Computed values

## AlGa2AuP4 in Pm, No. 6
DFT (PBE) results
mean distance between the gold site and the 4 closest atoms: 2.425 Å